DFT results

aluminum arsenide (AlAs), +2.25% biaxial strain in the (001) plane; DFT-PBEsol; softest optical mode frequency at q = 0 (negative if unstable) 341.2 cm⁻¹; orientationally averaged electronic relative permittivity εr,∞ 9.777; vs experiment: unstrained AlAs (zincblende, F-43m): electronic permittivity = 8.18
Au2CuSn (space group Pmm2); MACE-MPA-0 (machine-learned potential); softest optical mode frequency at q = 0 (negative if unstable) 25.49 cm⁻¹